According to r2SCAN on r2SCAN+rVV10 geometries, an unsupported 6-cation-layer Hf0.5Zr0.5O2 (001) slab cleaved from the antipolar Pbca phase (hkl referred to a 10.0×5.2×5.1 Å cell, Hf/Zr alternating planes, clean surfaces, 2 La substituting Hf and 1 O vacancy per 53 Å², dopants in cation layer 2) (remark: the same calculation in r2SCAN+rVV10 missed its lab check; the doped film is only metastable with the dopants in the middle) has a segregation energy E_seg relative to the centre of the film (negative if favourable) of -0.702 eV per La.